1. AlSb/In0.375Ga0.625As0.375Sb0.625 on InAs(001): HSE06+SOC conduction band discontinuity ΔE$_c$ (positive if higher in In$_{0.375}$Ga$_{0.625}$As$_{0.375}$Sb$_{0.625}$) -0.851 eV, valence band discontinuity ΔE$_v$ (positive if higher in AlSb) -0.259 eV, theoretical band gap E$_g$ of AlSb 1.419 eV, theoretical band gap E$_g$ of In$_{0.375}$Ga$_{0.625}$As$_{0.375}$Sb$_{0.625}$ 0.310 eV
2. interface of In$_x$Ga$_{1-x}$As (x = 0.75) with In$_{0.125}$Al$_{0.875}$As$_{0.5625}$Sb$_{0.4375}$, (001) orientation, at the in-plane lattice constant of Al$_{0.5}$Ga$_{0.5}$Sb: HSE06+SOC conduction band discontinuity ΔE$_c$ (positive if higher in In$_{0.125}$Al$_{0.875}$As$_{0.5625}$Sb$_{0.4375}$) 1.088 eV, valence band discontinuity ΔE$_v$ (positive if higher in In$_{0.75}$Ga$_{0.25}$As) 0.052 eV, theoretical band gap E$_g$ of In$_{0.75}$Ga$_{0.25}$As 0.139 eV, theoretical band gap E$_g$ of In$_{0.125}$Al$_{0.875}$As$_{0.5625}$Sb$_{0.4375}$ 1.279 eV
3. interface of InSb with In$_x$Ga$_{1-x}$Sb (x = 0.8125), (001) orientation, at the in-plane lattice constant of In$_{0.8125}$Ga$_{0.1875}$Sb: HSE06+SOC conduction band discontinuity ΔE$_c$ (positive if higher in In$_{0.8125}$Ga$_{0.1875}$Sb) -0.054 eV, valence band discontinuity ΔE$_v$ (positive if higher in InSb) 0.041 eV, theoretical band gap E$_g$ of InSb 0.100 eV, theoretical band gap E$_g$ of In$_{0.8125}$Ga$_{0.1875}$Sb 0.087 eV
4. interface of Si$_{1-x}$Ge$_x$ (x = 0.78125) with Si$_{1-x}$Ge$_x$ (x = 0.59375), (001) orientation, at the in-plane lattice constant of Ge: HSE06+SOC conduction band discontinuity ΔE$_c$ (positive if higher in Si$_{0.40625}$Ge$_{0.59375}$) -0.206 eV, valence band discontinuity ΔE$_v$ (positive if higher in Si$_{0.21875}$Ge$_{0.78125}$) 0.103 eV, theoretical band gap E$_g$ of Si$_{0.21875}$Ge$_{0.78125}$ 0.813 eV, theoretical band gap E$_g$ of Si$_{0.40625}$Ge$_{0.59375}$ 0.710 eV